Computed values

Lu-doped polar orthorhombic HfO₂ (Pca2₁) with Lu on 6.25% of cation sites and charge-compensating vacancies on 1.56% of O sites, (001)-oriented film at -2% epitaxial strain, biaxial, one Hf₃₀Lu₂O₆₃ special quasirandom structure, uniform switching through the t-phase / HSE06 on r²SCAN+rVV10 geometries (remark: not checked against measurements) / energy barrier for polarization reversal 57.9 meV per formula unit
the reactant complex of the gas-phase oxidative addition Pt(acac)2 + CH3OH → PtH(CH3O)(acac)2, singlet; acac: acetylacetonate / ωB97X-D3(BJ) / ΔS with respect to the free reactants at 298 K and 1 bar -133.6 J/(mol K) / Hirshfeld charge of the first reactant fragment 0.07 e
surface reaction HCl(ads) → Cl(ads) + H(ads) on Al/Ru-terminated RuAl(110) / harmonic transition-state theory on rev-vdW-DF2 (remark: this method missed its lab check on barriers; the saddle is mainly another motion than the bond's breaking) / log10 of the forward rate constant in s⁻¹ at 200 °C 12.9 / log10 of the forward rate constant in s⁻¹ at 300 °C 12.9 / log10 of the forward rate constant in s⁻¹ at 400 °C 12.9 / base-10 logarithm of the per-site reverse rate constant in s⁻¹ at 300 °C and unit coverages -0.6 / base-10 logarithm of the reactive sticking coefficient at 300 °C 0.0
hydroxyl-covered (0001) facet of hexagonal-phase La₂O₃ (10.0 OH/nm²), band of the bend of OH bonded to three La (mixed with the antisymmetric La-O stretch of OH bonded to three La; the 6th highest in wavenumber of 6 such; 6 modes per cell), 1.2 nm² surface cell / rev-vdW-DF2 (remark: such values missed their lab check in r2SCAN+rVV10; one of several forms of this termination) / ω_harm (intensity-weighted mean) 409 cm⁻¹
β-Si₃N₄(0001) surface terminated with 6.0 NH₂ and 6.0 NH per nm², band of the symmetric N-H stretch of weakly hydrogen-bonded NH2 bonded to Si (one mode per cell) at the reacting site after the step N-H* + SiMe3Cl → N-SiMe3* + HCl, 1.5 nm² surface cell / r²SCAN+rVV10 (remark: the product may have lower forms) / hydrogen bond length H···C or H···N 2.35 angstrom
ScF3(100) at its fivefold site, ligand transfer F* + HCl → Cl* + HF, which hands Cl to a top Sc atom (originally bonded to 5 F), 1.62 nm² cell / rev-vdW-DF2//r²SCAN+rVV10 (remark: not checked against measurements) / ΔE_min of the bound states found relative to the separated reactants -1.08 eV / ΔE_rxn from the most strongly bound state found to the separated products 1.22 eV
C adatom on Al(100) / r²SCAN+rVV10 / d(ad–Al), shortest, most stable site 2.04 angstrom / perpendicular height over the clean surface's highest atom, in the most favorable site 0.05 angstrom / magnitude of the Hirshfeld atomic spin population N↑ − N↓ of the adatom at the minimum-energy site 0.00 μ_B
amorphous In-Ga-Zn-O (In:Ga:Zn = 2:3:1), O atom (bonded to 2 In and 1 Ga; 3.40 Å from the defect) at interstitial H (charge +1; as a hydroxyl; nearest metals Ga at 2.5 Å, Zn at 2.6 Å, Zn at 2.8 Å, In at 2.9 Å and In at 2.9 Å) / LAK on r²SCAN geometries (remark: such values missed their lab check; a learned potential made the glass) / C_Q (e²qQ/h) of ¹⁷O 5.21 MHz
amorphous In-Ga-Zn-O (In:Ga:Zn = 1:3:6), Zn atom (bonded to 4 O; 2.95 Å from the defect) at an O vacancy holding one H (charge -1; as H on metal; the missing O was bonded to 1 In, 1 Ga and 2 Zn; nearest metals Zn at 1.6 Å, Zn at 1.8 Å, Ga at 2.2 Å, In at 2.3 Å and Zn at 2.6 Å) / LAK on r²SCAN geometries (remark: such values missed their lab check; a learned potential made the glass; it may ionize in a larger cell; metals trap two of the electrons, and in HSE06 such forms are almost never as stable as charge +1) / ⁶⁷Zn C_Q 19.2 MHz
amorphous In-Ga-Zn oxide (In:Ga:Zn = 1:3:2), O atom (bonded to 1 In, 1 Ga and 2 Zn at 1.86 to 2.20 Å), defect-free, quenched sample 6 / r²SCAN with semicore states (remark: such values missed their lab check; a learned potential made the glass) / C_Q (e²qQ/h) of ¹⁷O 4.34 MHz
oxygen vacancy in amorphous Ga–Zn–O (Ga:Zn = 2:1), site mean / HSE06 (relaxed in HSE06) + transition-state theory with r²SCAN prefactors (remark: a learned potential made the glass; not checked against measurements) / log₁₀ Γ_v (Γ_v in s⁻¹), minimum-barrier vacancy hop, charge +2, T = 100 °C 2.8
unsupported (001) nanosheet comprising 6 cationic layers of antipolar Pbca-HfO₂, Miller indices based on a 10.0 × 5.2 × 5.0 Å unit cell, unpassivated, 2 Y_Hf + 1 V_O per 52 Å² cell, Y in the surface cation layer / r²SCAN on r²SCAN+rVV10 geometries (remark: the same calculation in r2SCAN+rVV10 missed its lab check; includes a rearrangement of a face with the dopants in the middle) / segregation energy relative to the middle of the film (negative = favorable) -0.641 eV per Y
Hf(NMe2)4 adsorbed on GaAs(100)-(2×2), ending in As dimers with one H each, molecular adsorbate, areal density 0.78 nm⁻² / r²SCAN+rVV10 / shortest interfacial Hf-As bond, adsorbate Hf to substrate As 3.11 angstrom / largest change in Hf-N bond length on adsorption 0.038 angstrom / largest change in C-N bond length on adsorption -0.010 angstrom
Nb monomer on bare TiC(100) / rev-vdW-DF2 (remark: the same calculation in r2SCAN+rVV10 missed its lab check on metal adatoms) / energy change on adsorbing an isolated atom on the surface (negative if bound) -5.149 eV
wurtzite-type Ga₀.₆₇Sc₀.₃₃N(0001) capacitor with Al-terminated NiAl(001) electrodes at zero bias, 8 cation planes thick, ordered alloy with zigzag chains of the rarer cation, CsCl-type NiAl strained to fit the film, abrupt single-domain model, at the interface that the polarization points away from / r²SCAN+rVV10 (remark: not checked against measurements) / height of the first electrode layer above the film's outermost cations 2.54 angstrom / first-layer buckling of the electrode 0.48 angstrom / Q_Bader/A of the electrode's nearer half 6.95 e/nm² / average Bader charge of the film's outermost N atoms -1.88 e / maximum N–cation rumpling at the film's termination (positive for N outward) 0.75 angstrom
activated complex through which NiCl₂ and GeH₄ exchange ligands in the gas phase to form NiHCl and GeH₃Cl, on the triplet surface / ωB97X-D3(BJ) / d(Ge–Cl) of the forming bond 2.43 angstrom / Mayer bond order of the developing germanium–chlorine bond 0.51
Os₂Al₃ [I4/mmm, tetragonal], free-standing 0.67 nm thick (101) film, 11 atomic layers, symmetric Al termination, as-cut d_12 = 0.59 Å to the subsurface Al layer, T = 300 K, I ∥ [1-1-1] / RPBE on rescaled r²SCAN geometries (remark: not checked against measurements) / width-normalised ballistic conductance for a chemical potential shift of -0.2 eV 3.55 G₀/nm / width-normalised ballistic conductance for a chemical potential shift of -0.1 eV 4.04 G₀/nm / width-normalised ballistic conductance for a chemical potential shift of +0.1 eV 3.38 G₀/nm / width-normalised ballistic conductance for a chemical potential shift of +0.2 eV 2.82 G₀/nm
amorphous In-Ga-O with In:Ga = 1:2, O atom (neighbours Ga at 1.84 Å (which has 4 O), Ga at 1.92 Å (3 O), In at 2.11 Å (5 O); 2.52 Å from the defect) at an O vacancy holding one H (charge -1; as H on metal; the missing O was bonded to 1 In and 2 Ga; nearest metals Ga at 1.8 Å, In at 2.1 Å, Ga at 2.4 Å, In at 3.0 Å and Ga at 3.6 Å) / r2SCAN (remark: not checked against measurements; a learned potential made the glass; it may ionize in a larger cell; metals trap two of the electrons, and in HSE06 such forms are almost never as stable as charge +1; without the cell's charged background, about 0.2 eV higher per unit of positive charge; with the core hole its sign may differ) / initial-state oxygen 1s core-electron binding energy minus its mean value in the film without defects 0.58 eV / initial-state O 1s core-level binding energy shift relative to the same atom in the defect-free structure 0.47 eV
NiSi₂ [Fm-3m, cubic], C trapped at a vacancy of Si / r2SCAN (remark: not checked against measurements) / log₁₀ c_v for 50% C trapping at 100 °C (c_v in vacancies per host atom) -9.2 / log₁₀ c_v for 50% C trapping at 400 °C (c_v in vacancies per host atom) -5.0 / log₁₀ c_v for 50% C trapping at 800 °C (c_v in vacancies per host atom) -3.0
dissociation of adsorbed MoO₂Cl₂ into adsorbed MoO₂Cl and Cl on the O-covered, Si-terminated Mo₃Si(110) surface (11.8 O nm⁻²), supercell area of 1.35 nm² / harmonic transition-state theory on optB88-vdW//rev-vdW-DF2 (remark: the same calculation in rev-vdW-DF2 missed its lab check on clean surfaces' barriers; the layer has a lower arrangement that the search missed; the surface itself rearranges; the layer rearranges into a higher form than its reference, and a lower one may exist; any barrier to entering the layer is left out) / common logarithm of the reaction probability per surface collision from the gas phase at 300 °C, layer blocking not included -0.1
reaction Zr(N(CH3)2)4(g) + 2 SiH3N(CH3)2(g) → ZrSi2(s) + 6 CH3NCH2(g) + 6 H2(g) / RPBE//rev-vdW-DF2 (remark: this method missed its lab check, putting depositions too far uphill) / reaction energy from total electronic energies 6.13 eV / Gibbs reaction energy at 200 °C, all gases at 1 bar each -0.56 eV / Gibbs reaction energy at 300 °C, all gases at 1 bar each -1.72 eV / Gibbs reaction energy at 400 °C, all gases at 1 bar each -2.89 eV
gas-phase dissociation PdCl2(tmeda)⁺ → PdCl2⁺ + tmeda, tmeda: tetramethylethylenediamine / ωB97M-V//ωB97X-D3(BJ) (remark: not checked against measurements) / E_diss at 0 K 5.65 eV
added Pd atom in a-Ta₄N, optimized from starting points in the largest free-volume pockets, avg. over sites / PBEsol on r²SCAN geometries (remark: the same calculation in r2SCAN missed its lab check; a learned potential made the glass; single hops understate the barrier to diffusion) / single-hop diffusion barrier, easiest hop 2.04 eV / E_sol at the saddle point of the easiest hop, referenced to bulk Pd 1.29 eV
gaseous TaCl2(NMe2), name: dichloro(dimethylamido)tantalum / binary-encounter-Bethe (BEB) theory on G0W0 levels//ωB97X-D3(BJ) (remark: not checked against measurements; a ground state's spin is unsure; spin-contaminated) / peak total electron-impact ionisation cross-section 21.0 Å² / peak position of the electron-impact ionization cross section 68 eV